DFT results

We ran r²SCAN on a (10-11)-oriented surface of Sc<sub>2</sub>BiSe [P-6m2] and found that its surface formation energy is 0.86 J/m^2. We ran r²SCAN on a (100)-oriented surface of Bi<sub>16</sub>GeO<sub>19</sub>(SO<sub>3</sub>)<sub>7</sub> [P1] and found that its surface formation energy is 0.50 J/m^2. When the (001) surface of Pd8Sn2As [P4/mmm] is calculated with DFT-LDA, the surface formation energy is 1.63 J/m^2. We ran r²SCAN on a (0001)-oriented surface of Ba<sub>8</sub>Ta<sub>7</sub>O<sub>24</sub> [P3m1] and found that its surface formation energy is 0.54 J/m^2.